DFT-r2SCAN predicts that orthorhombic Cd3SnSe3Te in Amm2, orthorhombic (using the Pb3SnSe3Te cell parameters) has a density of states within about 0.2 eV of the Fermi energy of 0.069 states/eV per atom.

DFT-HSE06 gives Ni2AgAl5 in Imm2 a density of states within about 0.2 eV of the Fermi energy of 0.312 states/eV per atom.

MS-B86bl predicts that monoclinic TaV8Mo in C2/m, monoclinic has a density of states within about 0.2 eV of the Fermi energy of 1.404 states/eV per atom.

AM05 predicts that tetragonal Zn2LaSi2 in P4/mmm, tetragonal has a density of states within about 0.2 eV of the Fermi energy of 0.343 states/eV per atom.

DFT-PBEsol predicts that orthorhombic Ba3C in Cmme, orthorhombic has a density of states within about 0.2 eV of the Fermi energy of 1.302 states/eV per atom.

DFT-PBEsol predicts that Fe3GaZn2 in P4/mmm (remark: doubtful) has a density of states within about 0.2 eV of the Fermi energy of 0.875 states/eV per atom, a spin polarization near the Fermi level of -57.87 %, a magnetocrystalline anisotropy energy (positive for an easy axis) of -0.005 meV per atom and a uniaxial magnetocrystalline anisotropy constant Ku (positive for easy axis) of -0.072 MJ/m³.

r²SCAN+rVV10 predicts that CaLaZn in I4mm has a density of states within about 0.2 eV of the Fermi energy of 0.854 states/eV per atom and a mean carrier speed at the Fermi energy of 2.844 10⁵ m/s.

DFT-r2SCAN gives tetragonal Au4Sn in I4/m, tetragonal a density of states within about 0.2 eV of the Fermi energy of 0.300 states/eV per atom.

DFT-PBEsol predicts that orthorhombic Co2Pd3Ni3 in Pmmm, orthorhombic has a density of states within about 0.2 eV of the Fermi energy of 1.490 states/eV per atom, a spin polarization near the Fermi level of -78.17 %, a G_Hill of 93.95 GPa, an isotropic Young's modulus in the Voigt–Reuss–Hill (VRH) scheme of 246.0 GPa, a maximum spin magnetic moment on a single atom of 1.902 μB and a polycrystalline Poisson's ratio ν (Hill average) of 0.309.

DFT-r2SCAN gives tetragonal W2Ru in I4/mmm, tetragonal a density of states within about 0.2 eV of the Fermi energy of 1.039 states/eV per atom and a mean carrier speed at the Fermi energy of 4.342 10⁵ m/s.

r²SCAN+rVV10 predicts that Fe6CSi2 in P-62m (no spin) has a density of states within about 0.2 eV of the Fermi energy of 1.369 states/eV per atom.

DFT-HSE06 predicts that CePtSi in I41md has a density of states within about 0.2 eV of the Fermi energy of 0.789 states/eV per atom.

DFT-r2SCAN gives orthorhombic W3SiC in Cmcm, orthorhombic a density of states within about 0.2 eV of the Fermi energy of 0.636 states/eV per atom.

r²SCAN+SOC predicts that tetragonal RuCo4Al5 in P4/mmm, tetragonal has a density of states within about 0.2 eV of the Fermi energy of 0.306 states/eV per atom.

BEEF-vdW predicts that cubic TiMo3 in Fm-3m, cubic (biaxially strained by +3% in the (111) plane) has a density of states within about 0.2 eV of the Fermi energy of 0.854 states/eV per atom, a mean carrier speed at the Fermi energy of 5.218 10⁵ m/s, an energy relative to the unstrained structure of 23.25 meV per atom and a mean in-plane stress σ∥ (positive = tensile) of 8.300 GPa.

BEEF-vdW gives hexagonal Fe6InGaB in P-6, hexagonal (ferromagnetically ordered) a density of states within about 0.2 eV of the Fermi energy of 0.759 states/eV per atom, a spin polarization near the Fermi level of -54.66 % and a maximum spin magnetic moment on a single atom of 2.477 μB.

DFT (LDA) gives tetragonal YSc2Pd3 in P4/mmm, tetragonal (external pressure of 2.5 GPa) a density of states within about 0.2 eV of the Fermi energy of 0.685 states/eV per atom.

PBEsol+SOC gives LaPt2Zn3 in P6/mmm (remark: doubtful) a density of states within about 0.2 eV of the Fermi energy of 0.455 states/eV per atom.

DFT (LDA) gives monoclinic MoTiSe3Te in Cm, monoclinic a density of states within about 0.2 eV of the Fermi energy of 0.701 states/eV per atom.

DFT-PBEsol predicts that hexagonal YPdHg in P-62m, hexagonal has a density of states within about 0.2 eV of the Fermi energy of 0.680 states/eV per atom.

DFT-r2SCAN predicts that tetragonal Ti2RuNi2Pt5 in P4/mmm, tetragonal has a density of states within about 0.2 eV of the Fermi energy of 0.929 states/eV per atom, a spin polarization near the Fermi level of -34.86 % and a maximum spin magnetic moment on a single atom of 0.800 μB.

HSEsol gives tetragonal Au2InBi in P4/mmm, tetragonal (uniaxially strained by -2.25% along [100]) (remark: doubtful: the k-mesh, or the interpolation on it, may be too coarse) a density of states within about 0.2 eV of the Fermi energy of 0.400 states/eV per atom, a mean carrier speed at the Fermi energy of 10.04 10⁵ m/s, an energy relative to the unstrained structure of -2.208 meV per atom and a σ (uniaxial, tension positive) of 1.126 GPa.

DFT-r2SCAN gives monoclinic Ag2AuSb4 in C2/m, monoclinic (biaxially strained by -1% in the (001) plane) a density of states within about 0.2 eV of the Fermi energy of 0.503 states/eV per atom, an energy relative to the unstrained structure of 0.250 meV per atom and a mean in-plane stress σ∥ (positive = tensile) of -0.134 GPa.

DFT-r2SCAN gives orthorhombic CdSr2IrO5 in Immm, orthorhombic a density of states within about 0.2 eV of the Fermi energy of 0.248 states/eV per atom.